Computed values

compound, symmetry, method, result
hexagonal CoMnSi, -, DFT-r2SCAN, density 6.77 g/cm3; decomposition energy (negative if stable) 90 meV/atom; atomization energy per atom 4.58 eV/atom; density of states at the Fermi level 0.41 per eV per atom
monoclinic Zr3Sc2N6, C2/m, DFT-r2SCAN, density 5.28 g/cm3; atomization energy per atom 6.79 eV/atom
tetragonal VTi2Sb, P4_2/mmc, DFT-r2SCAN, density 6.57 g/cm3; decomposition energy (negative if stable) 29 meV/atom; atomization energy per atom 4.53 eV/atom; density of states at the Fermi level 1.07 per eV per atom
hexagonal DyHTe, P-6m2, DFT-PBE, density 8.28 g/cm3; decomposition energy (negative if stable) -97 meV/atom